Simulation summary

1. dried amorphous SiO$_2$ surface exposing strained Si sites (free OH density 1.4 nm⁻²), reaction SiH3Me → SiCH5* + H* (SiH3Me = methylsilane), 10 Pa gas pressure, 1.45 nm² cell: transition-state theory on r2SCAN+rVV10 (remark: this method missed its lab check on sticking probabilities; one patch of a glass that a learned potential made; the product can fall back, so it assumes a further step that takes 1 s; the slab has a lower form; with estimated vibrations) log10 of the net turnover frequency in s⁻¹ at 150 °C, neglecting competing reactions -0.3, log10 of the net turnover frequency in s⁻¹ at 250 °C, neglecting competing reactions -0.2, log10 of the net turnover frequency in s⁻¹ at 350 °C, neglecting competing reactions -1.3, log10 of the net turnover frequency in s⁻¹ at 450 °C, neglecting competing reactions -2.9
2. the reaction NH3* → NH2* + H* on Si-terminated TaSi2(10-12): RPBE//rev-vdW-DF2 (remark: not checked against measurements) reaction energy relative to isolated adsorbed species, without coadsorbate interactions -0.50 eV
3. reaction SeOF$_3$(g) + e⁻ → SeOF$_2$⁺(g) + F⁻(g) + e⁻: B2GP-PLYP-D3(BJ)//ωB97X-D3(BJ) (remark: not checked against measurements) thermodynamic threshold (T = 0 K) 9.35 eV
4. fluorinated monoclinic HfO2(-111), with 18.3 F per nm², one impact of a neutral 50 eV Ar atom, incident along the normal, aimed at a point 0.1 Å from the middle of the widest gap between the top atoms, on a line that passes 1.73 Å from F 1.0 Å above the top and 1.85 Å from F 0.3 Å above the top, slab at 0 K, at the moment of the greatest force on the projectile: r2SCAN (remark: not checked against measurements; one trajectory, not a mean) potential energy V (zero for the slab at rest with the projectile far away) 36.28 eV
5. hydroxylated monoclinic ZrO$_2$($\bar{1}$11) with 4.5 bridging OH nm⁻², reaction Mo(C6H6)2 → Mo(C6H6)* + C6H6, 10 Pa gas pressure, 1.33 nm² cell: transition-state theory on optB88-vdW//r2SCAN+rVV10 (remark: r2SCAN+rVV10 missed its lab check on sticking probabilities; a lower path may exist; a structure isn't fully relaxed; from a constrained structure, not a true saddle; with estimated vibrations) log10 of the reaction probability per impingement at T = 250 °C -17.0
6. amorphous mixed oxide of indium, gallium and zinc in the atomic proportions 2:1:3, O atom (bonded to 3 In and 1 Zn; 2.79 Å from the defect) at an O vacancy holding two H (charge 0; as two H on metals; the missing O was bonded to 1 In and 2 Zn; nearest metals Zn at 2.2 Å, In at 2.2 Å, Zn at 2.4 Å, In at 2.9 Å and Zn at 3.2 Å): HSE06 on r2SCAN geometries (remark: such values missed their lab check; a learned potential made the glass) C_Q (e²qQ/h) of ¹⁷O 3.20 MHz
7. δ-ZnCl2(100), reaction Zn(CH3CN)* + 2 Cl* → Zn vacancy + ZnCl2(CH3CN)(g) at a top Zn atom (originally bonded to 4 Cl), 1.82 nm² cell: rev-vdW-DF2//r2SCAN+rVV10 (remark: not checked against measurements) etch product desorption energy 2.09 eV
8. the gas-phase dissociative electron attachment e⁻ + WO2(OH)2 → WO(OH)2⁻ + O: ωB97M-V//ωB97X-D3(BJ) (remark: not checked against measurements) thermodynamic threshold (T = 0 K) 5.99 eV
9. amorphous InGaZnO4 (cooled at 270 K/ps), O atom (neighbours Ga at 1.83 Å (which has 4 O), In at 2.15 Å (6 O), In at 2.16 Å (5 O); 2.68 Å from the defect) at interstitial H (charge -1; as H on metal; nearest metals Zn at 1.7 Å, In at 1.9 Å, Zn at 2.6 Å, Ga at 2.8 Å and Ga at 3.0 Å): LAK on r2SCAN geometries (remark: such values missed their lab check; a learned potential made the glass; usually not the lowest form at this charge) C_Q (e²qQ/h) of ¹⁷O 4.94 MHz, quadrupolar asymmetry 0.58
10. bare Ru(0001), reaction [C4H10O3P]H* + HfI4 → [C4H10O3P]HfI3* + HI at a full inhibitor layer of butylphosphonic acid (bound by BuPO3H2 → PC4H10O3* + ½ H2; 5.7 per nm²), 1.57 nm² cell, gas at 10 Pa: transition-state theory on r2SCAN+rVV10 (remark: not checked against measurements; from a constrained structure, not a true saddle; the reference layer relaxed to a lower form; with estimated vibrations) Arrhenius parameter E$_a$ for the rate constant from the adsorbed state at 250 °C 4.05 eV, log10(ν / s⁻¹) of the reaction out of the adsorbed state at 250 °C 12.4, log k (base 10, k in s⁻¹) for the surface reaction from the adsorbed state at 250 °C -26.6, log10 of the reaction probability per impingement at T = 250 °C -39.3
11. alpha-GaN, arsenic replacing nitrogen complexed with phosphorus replacing nitrogen, q = 0: r2SCAN Bader atomic charge at a single Ga site (distance to defect centre: 1.5 Å) 1.21 e, average partial charge from Bader analysis of 2 gallium atoms 2.7 Å away from the defect center 1.44 e, average partial charge from Bader analysis of 2 gallium atoms 2.8 Å away from the defect center 1.43 e, Bader atomic charge at a single N site (distance to defect centre: 3.6 Å) -1.61 e, average partial charge from Bader analysis of 2 gallium atoms 3.6 Å away from the defect center 1.63 e, average partial charge from Bader analysis of 2 gallium atoms 3.7 Å away from the defect center 1.42 e
12. silicon (001) (clean, 2x1 reconstruction), band of the antisymmetric B-H stretch of BH2 bonded to two Ge (one mode per cell) at the reacting site after the step BH3(g) → BH2* + H* (at the two atoms of one dimer (bare Ge and bare Ge)), 2.4 nm² surface cell: PBEsol (remark: not checked against measurements; the product may have lower forms) surface-normal component of the infrared intensity per cell 0.0 km/mol
13. gaseous Hthd, name: 2,2,6,6-tetramethyl-3,5-heptanedione (enol): B2GP-PLYP-D3(BJ)//ωB97X-D3(BJ) vertical ionisation energy (VIE) 8.77 eV, ionization energy (adiabatic) 8.36 eV
14. AlH2(iPr-amd) adsorbed on Al/Ni-terminated NiAl(110), iPr-amd: N,N'-diisopropylacetamidinate: detailed balance with unit sticking on optB88-vdW//rev-vdW-DF2 (remark: the same calculation in rev-vdW-DF2 missed its lab check on binding energies) log10 k$_{des}$(200 °C) in s⁻¹ -4.9, log10 k$_{des}$(300 °C) in s⁻¹ -0.9, log10 k$_{des}$(400 °C) in s⁻¹ 1.9
15. reaction Si(OH)$_2$F-SiH$_3$ + F⁻ (Si-Si cleavage, aqueous, Si cluster model), associative pathway, 3 additional explicit waters, etchant concentration 1 mol/L: ωB97M-V/SMD//B3LYP-D4 (remark: this method missed its lab check) electronic energy ΔE of the prereaction complex referenced to the free reactants -59.5 kJ mol⁻¹, ΔE$_{elec}$ of TS1 (Si-F formation) vs. separated reactants -53.1 kJ mol⁻¹, electronic energy of the first intermediate (adduct) relative to the separated reactants -77.9 kJ mol⁻¹, E$_{elec}$ of the Si–Si cleavage transition state TS2 relative to the sum of the isolated reactant energies -16.8 kJ mol⁻¹, electronic energy of the second intermediate (bond cleaved, new group on the central atom) relative to the separated reactants -37.6 kJ mol⁻¹, ΔE$_{el}$ of the H-transfer transition state TS3 vs. separated reactants -32.3 kJ mol⁻¹
16. AlH2F adsorbed on Ir(111): rev-vdW-DF2 (remark: a bond is so stretched that an adsorbate may be little more than its pieces) shortest interfacial Al–Ir bond, adsorbate Al to surface Ir 2.45 angstrom, shortest interfacial H–Ir bond, adsorbate H to surface Ir 1.62 angstrom, d(Al–F) in the adsorbate 1.65 angstrom
17. two-atom system of uncharged S and Hg in free space, unrestricted formalism, lowest electronic state obtained: scalar-relativistic MP2 (remark: unlike r2SCAN's) excess of α over β electrons at an interatomic distance of 2.4 Å 0.00
18. loss of H⁻ from gaseous SiHClBr$_2$⁻ to give SiClBr$_2$: ωB97M-V//ωB97X-D3(BJ) (remark: not checked against measurements) 0 K dissociation energy 3.87 eV
19. LaNi2Si [R-3m], r2SCAN structure: PBEsol + Boltzmann transport with a constant relaxation time (remark: the same calculation in r2SCAN missed its lab check on Hall coefficients for a constant mean free path; so anisotropic that a polycrystal's value can lie far from the mean) low-field Hall coefficient R$_0$ for H ∥ a at T = 295 K 1.47 ×10⁻¹⁰ m³/C, ordinary Hall coefficient R$_0$ in the low-field limit (T = 295 K, H ∥ c, negative for electrons) 2.73 ×10⁻¹⁰ m³/C, 295 K ordinary Hall coeff. (low field, avg. over directions, − for electrons, + for holes) 1.89 ×10⁻¹⁰ m³/C
20. ZrB2 [P6/mmm], Al migration by the interstitial mechanism: RPBE on r2SCAN geometries (remark: not checked against measurements; a lower path may be missing) activation energy for migration in three dimensions 4.17 eV, migration barrier for purely interstitial diffusion, without occupying a host lattice site 0.53 eV
21. two-atom system of uncharged Mg and Se in free space, pair energy minus the sum of the isolated-atom energies, lowest state found: scalar-relativistic LDA (remark: not checked against measurements) interatomic potential at 1.1 Å 43.75 eV, interatomic potential at 1.2 Å 29.42 eV, interatomic potential at 1.3 Å 19.58 eV, interatomic potential at 1.4 Å 12.56 eV, interatomic potential at 1.5 Å 7.478 eV, interatomic potential at 1.6 Å 3.845 eV
22. a free-standing (101) film of 5 cation layers cut from tetragonal (P42/nmc) Hf0.5Zr0.5O2, indexed on a 3.6 × 3.6 × 5.2 Å cell, Hf and Zr in alternate planes, with 1 × (O added as a peroxide) on each face per 45 Å² cell: r2SCAN+rVV10 (remark: not checked against measurements; rough) ΔE(S→T) 3.3 eV
23. polar orthorhombic (Pca21) ZrO$_2$ with Sr on 3.12% of the cation sites and compensating vacancies on 1.56% of the O sites, biaxially strained (-2%) (001) film, one Zr$_{31}$SrO$_{63}$ special quasi-random supercell, monodomain state, direction 1 the long axis and direction 3 the polar axis, with P measured from fluorite: r2SCAN+rVV10 elastic stiffness coefficient C33, clamped-ion contribution 425 GPa
24. gaseous Si(SiCl3), name: (trichlorosilyl)silicon: ωB97X-D3(BJ) Hirshfeld atomic charge of central Si 0.03 e, Hirshfeld charge on the trichlorosilyl ligand -0.03 e, Hirshfeld spin population on the central Si atom 0.80, Hirshfeld spin population on the trichlorosilyl ligand 0.20